First-principles data

With LDA, we obtain for Al2Ga2In3Sb7 (R3m) (remark: doubtful: it includes the strain energy of another functional's geometry) an energy of formation of -0.10 eV/atom.
With PET-OMat-S (machine-learned potential), we obtain for AsGaInP (R3m) an energy of formation of -0.15 eV/atom.
With MACE-MPA-0 (machine-learned potential), we obtain for OsPt5 (Cmmm) an energy of formation of 0.08 eV/atom.
Calculations on SiGe (P-4m2) with HSE06 (remark: doubtful: it includes the strain energy of another functional's geometry) yield an energy of formation of 0.01 eV/atom.
Calculations on Al5Pt2Rh3 (P4/mmm) with vdW-DF3-opt2 (remark: doubtful: it includes the strain energy of another functional's geometry) yield an energy of formation of -1.00 eV/atom.
Calculations on CaKSb (P4/nmm) with PBEsol yield an energy of formation of -0.80 eV/atom.
Calculations on InMg2N (R-3m) with RPA@r²SCAN yield an energy of formation of -0.54 eV/atom.
Calculations on AlAs3Ga4N2 (R3m) with PBEsol yield an energy of formation of -0.19 eV/atom.
Calculations on Na6OTe2 (Fm-3m) with MACE-MPA-0 (machine-learned potential) yield an energy of formation of -1.02 eV/atom.
With r²SCAN+SOC, we obtain for V3MoW (Cmcm) an energy of formation of -0.08 eV/atom.
With PBEsol, we obtain for Br2Cs2I4Th (C2/m) an energy of formation of -1.74 eV/atom.
With optB86b-vdW, we obtain for Hg2BC2 (I4/mmm) an energy of formation of 1.24 eV/atom.
Calculations on As2CaCo2 (P-3m1) with rev-vdW-DF2 (remark: doubtful: it includes the strain energy of another functional's geometry) yield an energy of formation of -0.54 eV/atom.
Calculations on IO6PtRb (P312) with LDA (remark: doubtful: it includes the strain energy of another functional's geometry) yield an energy of formation of -0.99 eV/atom.
With LDA, we obtain for KRbCdSnCl6 (R3) an energy of formation of -1.59 eV/atom.
With HSE06, we obtain for CGe2Si7 (R3m) (remark: doubtful: it includes the strain energy of another functional's geometry) an energy of formation of 0.27 eV/atom.